First-principles data

a-Si₃N₄ with an areal density of 4.3 per nm² for NH₂ and 4.3 per nm² for NH, reaction N-H* + Ru(PhEt)(Et-chd) → N-Ru(Et-chd)(PhEt·H)* (Ru(PhEt)(Et-chd) = (1-ethyl-1,4-cyclohexadiene)(ethylbenzene)ruthenium) at a full inhibitor layer of acetic acid (bound by AcOH + NH2* → C2H3O2* + NH3; 4.3 per nm²), less one molecule per cell,, 1.16 nm² cell by HSE06-D3(BJ)//r2SCAN+rVV10 (remark: not checked against measurements; a spectator ligand has slipped on or left its metal; an unconfirmed saddle; its edge-sharing tetrahedra may be unusually reactive; one patch of a glass that a learned potential made; the slab has a lower form) -> transition-state energy referenced to the reactants at infinite separation 1.83 eV, change in transition-state energy due to the inhibitor (inhibited − uninhibited, most favorable site on each) 0.85 eV
amorphous HfO2 with 6.7 OH per nm², tricarbonyl(2,3-dimethylbutadiene)ruthenium adsorbed, 1.19 nm² cell by transition-state theory on r2SCAN+rVV10 (remark: not checked against measurements; one patch of a glass that a learned potential made) -> Arrhenius activation energy of molecular desorption at 250 °C 0.98 eV, log10 of the pre-exponential factor for molecular desorption in s⁻¹ at 250 °C 18.3, base-10 logarithm of the rate constant for desorption of the intact molecule in s⁻¹ at 150 °C 6.6, base-10 logarithm of the rate constant for desorption of the intact molecule in s⁻¹ at 250 °C 8.9, base-10 logarithm of the rate constant for desorption of the intact molecule in s⁻¹ at 350 °C 10.4, base-10 logarithm of the rate constant for desorption of the intact molecule in s⁻¹ at 450 °C 11.5
dissociative electron attachment to gas-phase Si(O)H(OH) yielding O⁻ and SiH(OH) by r2SCAN-D4//ωB97X-D3(BJ) (remark: not checked against measurements) -> 0 K thermochemical limit for the reaction 4.97 eV
Cl transfer to the surface (Si₂Cl₆* → SiCl₂SiCl₃* + Cl*) on the Si-terminated (112) slab of tetragonal MoSi₂ with a preadsorbed O layer of 9.7 atoms nm⁻², 1.24 nm² cell by rev-vdW-DF2 (remark: this method missed its lab check on clean surfaces' barriers; the layer has a lower arrangement that the search missed; the surface itself rearranges; counts from the reactant's rearranged layer; the search may have missed a lower arrangement of the layer; may include a further rebuilding of the surface; the barrier may be too low, as DFT didn't follow the whole path) -> transition-state energy referenced to the vapor-phase reactant 0.42 eV
bond-breaking step that turns adsorbed CCHCHCHC into adsorbed CCHCHCC plus hydrogen adatom on Al/Ni-terminated NiAl(110) by harmonic transition-state theory on r2SCAN+rVV10//rev-vdW-DF2 (remark: the same calculation in rev-vdW-DF2 missed its lab check on barriers; a much lower path may exist) -> log10(k_1/s⁻¹), forward step, T = 200 °C -7.1, log10(k_1/s⁻¹), forward step, T = 300 °C -3.6, log10(k_1/s⁻¹), forward step, T = 400 °C -1.1, log10 of the reverse rate constant in s⁻¹ at 300 °C, per site at unit coverages 0.8
single Na atom on free-standing monolayer 1H-MoS₂ with a V_MoS6 vacancy complex (one Mo and its six S neighbours missing), at the transition state for passing through by r2SCAN+rVV10 -> distance of the atom from the monolayer mid-plane 0.00 Å, Q_B(Na) 0.76 e, atomic moment of sodium by Hirshfeld analysis 0.12 μB, net spin moment 5 μB, shortest Na–Mo distance d_min 3.14 Å, structural deformation energy of the sheet 0.05 eV
hydroxylated α-Al₂O₃(0001) at 15.3 bridging OH per 100 Å², after replacing 10.2 OH per 100 Å² by Br, 1.37 nm² cell by r2SCAN+rVV10 (remark: a rebuilt layer, which a real surface needn't reach) -> mean net atomic charge (Bader) before modification, surface Al that gains 1 added Br neighbors 2.60 e, mean net atomic charge (Bader) after modification, surface Al with 1 added Br neighbours 2.56 e, d_bb(Al–O), mean over intact back bonds, before modification, surface Al bonded to 1 added Br 1.893 Å, average backbond length to O after the modification for surface Al bound to 1 of the added Br (intact backbonds only) 1.855 Å
Cl₂ adsorbed on Cl-terminated Si(100)-(2×1) with one Cl per dimer atom, coverage 0.85 per nm², reacted: split into 2 × Cl (on Si), 1 Cl-Cl bond opened by ωB97M-V//r2SCAN+rVV10 (remark: not checked against measurements; other products may be lower) -> energy change on reactive adsorption of the gas-phase molecule (negative if exothermic) -1.76 eV
InGaZnO₄ (P2/m), Vac_{O}, with its cations ordered, on the O site with 3 In + 1 Zn neighbours at a mean 2.12 Å, net spin 0 μB at charge +2 and 1 μB at charge +1, in a metastable form at charge +2 by DD-r2SCAN (remark: one charge is never the lowest (negative U); from an extrapolated curve; such barriers missed their lab check, and real ones can be far lower) -> electron capture barrier E_b (classical, CCD, initial charge state q = +2) 0.00 eV, Marcus electron-capture barrier, q = +2 0.00 eV, non-radiative hole-capture barrier by Marcus theory, starting from charge state +1 1.24 eV
gaseous WH2Cl2, name: dichlorodihydridotungsten by r2SCAN-D4//ωB97X-D3(BJ) (remark: not checked against measurements) -> vertical IE 8.38 eV, adiabatic ionization energy (AIE) 8.11 eV, E(neutral) − E(anion) with both at the neutral equilibrium geometry 1.34 eV, adiabatic EA 1.67 eV, first VDE of the corresponding monoanion 2.11 eV
a-GaZnO (Ga:Zn = 5:1), Ga atom (bonded to 4 O; 3.60 Å from the defect) at an O vacancy (charge +2; the missing O was bonded to 2 Ga and 1 Zn; nearest metals Ga at 2.0 Å, Zn at 2.4 Å, Ga at 2.9 Å, Ga at 3.0 Å and Ga at 3.1 Å) by HSE06 on r2SCAN geometries (remark: such values missed their lab check; a learned potential made the glass; includes a lasting rearrangement of the glass) -> gallium-71 quadrupolar coupling C_Q 16.8 MHz
dissociative electron attachment to gas-phase GeFBr yielding Br⁻ and GeF by CCSD(T)//ωB97X-D3(BJ) (remark: not checked against measurements) -> 0 K thermochemical limit for the reaction 0.30 eV